First-principles data

With r2SCAN+rVV10, we obtain for the C54 TiSi2(001) / one sheet of graphene / C54 TiSi2(001) junction (listed from the bottom up, matched at 1:4:1 surface cells, strained by up to 1.8%, each crystal's close-packed rows turned from the last one's by 29° then 29°, with a the shortest axis and c the longest, taking the sheet's zigzag rows) (remark: an idealized interface) an interlayer spacing (between the graphene and the upper TiSi2) of 3.04 Å, a shortest C-Si distance (between the graphene and the upper TiSi2) of 3.19 Å and a shortest C-Ti distance (between the graphene and the upper TiSi2) of 3.00 Å.

Calculations on one adsorbed Ru atom on an W(100) substrate with transition-state theory on PBEsol with r2SCAN+rVV10's prefactor (remark: the same calculation in r2SCAN+rVV10 missed its lab check on barriers) yield a per-path rate constant for hopping in the lowest-barrier direction at 25 °C of 5.1e-15 s⁻¹, a per-path rate constant for hopping in the lowest-barrier direction at 100 °C of 1.2e-09 s⁻¹, a per-path rate constant for hopping in the lowest-barrier direction at 250 °C of 0.0015 s⁻¹ and a per-path rate constant for hopping in the lowest-barrier direction at 400 °C of 3.7 s⁻¹.

Calculations on the dissociation of WBr⁺ into W and Br⁺ in the gas phase with ωB97M-V//ωB97X-D3(BJ) (remark: not checked against measurements; includes a large, rough spin-orbit shift; a ground state's spin is unsure) yield a 0 K dissociation energy of 7.49 eV.

Calculations on the gas-phase reaction Ir(Me-amd)(chd) → Ir(chd) + Me-amd (Me-amd: N,N'-dimethylacetamidinato, chd: 1,3-cyclohexadiene) with a collision-limit estimate on CCSD(T)//PBE0-D3(BJ) (remark: not checked against measurements; the program warned about an electronic state) yield an upper-bound log10 k(p→∞) at 200 °C, with k in s⁻¹ of -34.4, an upper-bound log10 k(p→∞) at 300 °C, with k in s⁻¹ of -24.7 and an upper-bound log10 k(p→∞) at 400 °C, with k in s⁻¹ of -18.0.

With PBEsol + Boltzmann transport with electron-phonon scattering, we obtain for α-Hf (remark: the same calculation in r2SCAN missed its lab check on Hall coefficients for a constant mean free path) an ordinary Hall coefficient R<sub>0</sub> at 295 K in a weak field parallel to a (negative for electron-like carriers) of -1.86 ×10⁻¹⁰ m³/C, a low-field ordinary R<sub>H</sub> (295 K, H ∥ c) of 1.56 ×10⁻¹⁰ m³/C, an ordinary Hall effect (OHE) coefficient averaged over orientations at 295 K (weak field, negative for electrons) of -0.719 ×10⁻¹⁰ m³/C and a μ<sub>Hall</sub> (295 K, e-ph scattering only, from direction-averaged quantities) of 2.5 cm²/Vs.

Calculations on a Be<sub>Si</sub> center in 3C-SiC (F-43m, #216) (charge -1, 1 unpaired electron, no free-carrier scattering, 1e20 defects/cm³) with PBEsol (partly with r2SCAN force constants) + T-matrix and Boltzmann transport (remark: the same calculation in r2SCAN missed its lab check on dopants that give free carriers; the defect's scattering is probably a little low; leaves out scattering by the defect's spin or reorientation; may not be converged in the phonon mesh; from a small supercell, whose images affect the defect strongly; sensitive to a small gap between the defect's levels) yield a phonon thermal conductivity at room temperature with defect-induced force-constant changes but no mass difference of 253 W/m-K.

Calculations on interstitial S in NiSi (Pnma) with DFT (PBEsol) (remark: not checked against measurements; a host atom left its site as it relaxed) yield a ΔE<sub>f</sub> relative to the most stable S site (Ni-rich limit set by E<sub>f</sub> = 0 for a native defect) of 3.40 eV, a ΔE<sub>f</sub> relative to the most stable S site (Si-rich limit set by E<sub>f</sub> = 0 for a native defect) of 1.84 eV and a relative formation energy of S (most stable site = 0) at chemical potentials midway between the two limits of 2.36 eV.

With HSE06 hybrid DFT, we obtain for O interstitial in amorphous In<sub>2</sub>O<sub>3</sub> (at a site where it rests at charge 0 as a peroxide ion, with O bonded to In at 2.13 Å, and O bonded to In at 2.11 Å, In at 2.17 Å) (remark: a learned potential made the glass; not checked against measurements, and a related check on crystals missed; a single hole may be bound too weakly; one site in one model; includes a lasting rearrangement of the glass) a (0/-) CTL below the CBM of 0.13 eV, a (-/2-) CTL below the CBM of 0.79 eV, an acceptor ionization energy (0/-) of 1.92 eV and a (-/2-) CTL above the VBM of 1.25 eV.

With transition-state theory on HSE06-D3(BJ)//r2SCAN+rVV10, we obtain for the reaction [C2F3O2]* + HfCl4 → Cl* + [C2F3O2]HfCl3 at a full inhibitor layer of CF3COOH (bound by CF3COOH + OH* → C2O2F3* + H2O; 3.4 per nm²) on a-SiO<sub>2</sub> (4.1 OH/nm²) (1.45 nm² cell, gas at 10 Pa) (remark: not checked against measurements; an unconfirmed saddle; one patch of a glass that a learned potential made; the slab has a lower form; with estimated vibrations) a common logarithm of the forward reaction rate coefficient (per second, from the adsorbed state) at 250 °C of -0.3.

Calculations on the reaction O-H* + HfCp(NMe2)3 → O-Hf(C5H5)(NMe2)2* + HNMe2 (HfCp(NMe2)3 = (cyclopentadienyl)tris(dimethylamido)hafnium) at a full inhibitor layer of aniline (bound by aniline + OH* → C6H6N* + H2O; 4.2 per nm²) on a-HfO<sub>2</sub> (6.7 OH/nm²) (1.19 nm² cell) with rev-vdW-DF2//r2SCAN+rVV10 (remark: not checked against measurements; a surface atom is drawn up, over an unknown barrier; an unconfirmed saddle; one patch of a glass that a learned potential made) yield a transition-state energy relative to the separated reactants of 1.65 eV, an activation barrier from the adsorbed state of 2.30 eV and a transition-state energy difference between the inhibited and uninhibited surfaces (inhibited − uninhibited, each at its best site) of 3.05 eV.

With r2SCAN meta-GGA, we obtain for an O atom (bonded to 3 In and 1 Zn; 3.13 Å from the defect) at an O vacancy holding two H (charge +2; as one H on metal and a hydroxyl; the missing O was bonded to 2 In and 1 Ga; nearest metals In at 2.1 Å, In at 2.4 Å, Ga at 2.4 Å, Ga at 3.2 Å and Zn at 3.5 Å) in amorphous In-Ga-Zn-O (In:Ga:Zn = 3:1:2) (remark: such values missed their lab check; a learned potential made the glass) a ¹⁷O C_Q of 3.58 MHz and an asymmetry parameter η of the electric field gradient tensor of 0.50.

With LAK ΔSCF on r2SCAN geometries, we obtain for an O atom (of a hydroxyl; neighbours Ga at 1.91 Å (which has 4 O), Ga at 1.97 Å (5 O); H at 0.999 Å; 1.0 Å from the defect) at interstitial H (charge +1; as a hydroxyl; nearest metals Ga at 2.3 Å, Ga at 2.4 Å, Ga at 2.5 Å, In at 3.1 Å and In at 3.2 Å) in amorphous indium-gallium oxide (1:5 In:Ga) (remark: a learned potential made the glass; without the cell's charged background, about 0.2 eV higher per unit of positive charge) an O 1s BE shift vs. mean O BE of the defect-free film of 1.70 eV.

With r2SCAN on r2SCAN+rVV10 geometries, we obtain for a Cl atom (bonded to Mo; one of 2 alike) of intact adsorbed MoO2Cl2 on O(2×1)/Mo(110) with threefold-hollow adsorption at θ_O = 0.5 (coverage 0.89 per nm²) (remark: partly dissociated, with a bond stretched by over 18%) a ground-state partial charge on Cl from Bader analysis of -0.46 e, a Bader charge on Cl in the core-hole state, including the charge of the hole of 0.06 e, a Bader electron gain ΔN of the adsorbate in response to core ionization (overestimates the transferred charge) of 0.72 and an initial-state ΔBE(Cl 2p3/2) range across like atoms (max − min) of 0.12 eV.

Calculations on a Ga atom (bonded to 4 O; 2.90 Å from the defect) at an O vacancy (charge 0; the missing O was bonded to 2 Ga and 2 Zn; nearest metals Ga at 1.2 Å, Zn at 1.8 Å, Zn at 1.9 Å, Ga at 2.6 Å and Ga at 2.9 Å) in amorphous InGaZnO4 of low density (5.53 g/cm³) with LAK on r2SCAN geometries (remark: such values missed their lab check; a learned potential made the glass) yield a gallium-71 quadrupolar coupling C_Q of -20.7 MHz.

Calculations on the Si adatom on Ca-terminated CrB-type CaSi(010) (ideal cut, lowest-energy termination) with r2SCAN meta-GGA (remark: not checked against measurements; uses lower magnetic states in which it wasn't relaxed) yield an effective formation energy E<sub>f</sub>,eff at T = 300 °C, referenced to the stoichiometric bulk of 0.54 eV.

With ωB97M-V/C-PCM//B3LYP-D4, we obtain for the Ge–H oxidation reaction between the germanium model cluster GeH(GeH<sub>3</sub>)F-H and H<sub>2</sub>O<sub>2</sub> in water (3 further explicit waters, etchant at 1 mol/L, an alternative to the lowest path found, one-step oxidation) (remark: this method missed its lab check; probably too high, as this functional overestimates saddles with a long O-O bond; ωB97M-V's barriers for Ge and SiGe are far above those from measured etch rates) an activation free energy at 25 °C (largest rise from the reactants or any earlier minimum) of 172.1 kJ/mol.